Simulation summary

According to DFT (PBEsol), a (110)-oriented film of IrCuAl₂ (around 8 angstroms thick, outermost aluminum swapped out for titanium) has a density of states within about 0.2 eV of the Fermi level of 0.619 states/eV per atom, a spin polarisation near the Fermi level of 3.99 % and a largest spin moment on one atom of 0.071 μB.

At the r2SCAN meta-GGA level, a (001)-oriented film of CoAl₂ (around 8 angstroms thick, outermost aluminum swapped out for ruthenium) shows a density of states within about 0.2 eV of the Fermi level of 0.719 states/eV per atom, a spin polarisation near the Fermi level of -42.90 % and a largest spin moment on one atom of 1.846 μB.